CuAu2(10-10) surface (space group P-62m), 13.0 Å thick; DFT-PBEsol; work function 5.06 eV
BiCu2Ba2S5(010) surface (space group C2/m), 8.1 Å thick; DFT-HSE06; work function 4.78 eV